First-principles data

| Compound | Symmetry | System | Functional | Remark | Solute–vacancy binding energy (positive = attractive) [eV] |
|---|---|---|---|---|---|
| tetragonal tungsten silicide | I4/mmm, No. 139 | germanium diffusion by exchange with a vacancy, on Si's site, paired with a vacancy of Si | RPBE on r2SCAN geometries | not checked against measurements; may not be converged with the cell's size | 0.20 |
| orthorhombic zirconium disilicide | Cmcm, No. 63 | lithium diffusion by exchange with a vacancy, on Si's site, paired with a vacancy of Si, axes c < a < b | optB86b-vdW on r2SCAN geometries | not checked against measurements | -0.19 |
| orthorhombic titanium monosilicide | Pnma, No. 62 | calcium diffusion by exchange with a vacancy, on Si's site, paired with a vacancy of Si, axes b < c < a | DFT-r2SCAN | not checked against measurements; the host rearranges differently round the pair and the lone vacancy; in the lowest pair an atom of Ti has filled the Si vacancy and left its own site empty | 1.79 |
| trigonal tungsten hemicarbide | P-31m, No. 162 | gallium diffusion by exchange with a vacancy, on W's site, paired with a vacancy of W | RPBE on r2SCAN geometries | not checked against measurements | 0.73 |
| cubic trinickel silicide | Pm-3m, No. 221 | rhenium diffusion by exchange with a vacancy, on Ni's site, paired with a vacancy of Ni | PBEsol on r2SCAN geometries | not checked against measurements | 0.18 |
| orthorhombic iridium monosilicide | Pnma, No. 62 | cobalt diffusion by exchange with a vacancy, on Si's site, paired with a vacancy of Si, axes b < a < c | optB86b-vdW on r2SCAN geometries | not checked against measurements | 0.26 |
| hexagonal titanium diboride | P6/mmm, No. 191 | calcium diffusion by exchange with a vacancy, on Ti's site, paired with a vacancy of Ti | DFT-r2SCAN | not checked against measurements; may not be converged with the cell's size | -0.30 |
| trigonal divanadium nitride | P-31m, No. 162 | titanium diffusion by exchange with a vacancy, on V's site, paired with a vacancy of V | DFT-r2SCAN | not checked against measurements | 0.01 |
| cubic zirconium(III) nitride | Fm-3m, No. 225 | germanium diffusion by exchange with a vacancy, on N's site, paired with a vacancy of N | DFT-r2SCAN | not checked against measurements | 0.15 |
| hexagonal molybdenum monophosphide | P-6m2, No. 187 | rhenium diffusion by exchange with a vacancy, on Mo's site, paired with a vacancy of Mo | PBEsol on r2SCAN geometries | not checked against measurements | 0.11 |
| hexagonal Ta2AlC | P63/mmc, No. 194 | hafnium diffusion by exchange with a vacancy, starting from Hf on Al's site and a vacancy of Al, whose lowest pair has Hf moved to Ta's site | PBEsol on r2SCAN geometries | not checked against measurements; the host rearranges differently round the pair and the lone vacancy | 0.12 |
| hexagonal titanium carbosilicide | P63/mmc, No. 194 | yttrium diffusion by exchange with a vacancy, on Si's site, paired with a vacancy of Si | DFT-r2SCAN | not checked against measurements | -0.10 |
| hexagonal dipalladium silicide | P-62m, No. 189 | lanthanum diffusion by exchange with a vacancy, on Pd's site, paired with a vacancy of Pd | RPBE on r2SCAN geometries | not checked against measurements; the host rearranges differently round the pair and the lone vacancy | 0.57 |
| cubic Mo3Al | Pm-3n, No. 223 | titanium diffusion by exchange with a vacancy, on Mo's site, paired with a vacancy of Mo | DFT-r2SCAN | not checked against measurements | 0.12 |
| cubic tantalum(IV) carbide | Fm-3m, No. 225 | cadmium diffusion by exchange with a vacancy, on Ta's site, paired with a vacancy of Ta | RPBE on r2SCAN geometries | not checked against measurements | -0.05 |
| trigonal Ni2Al3 | P-3m1, No. 164 | scandium diffusion by exchange with a vacancy, starting from Sc on Ni's site and a vacancy of Ni, whose lowest pair has Sc moved to Al's site | optB86b-vdW on r2SCAN geometries | not checked against measurements; may not be converged with the cell's size; the host rearranges differently round the pair and the lone vacancy | 1.45 |